According to PBE0@PBE, ordered Sn0.5Si0.5O2 in #113 has a calculated largest energy gap near the Fermi level of 4.750 eV and a calculated highest occupied to lowest unoccupied eigenvalue gap of 4.750 eV.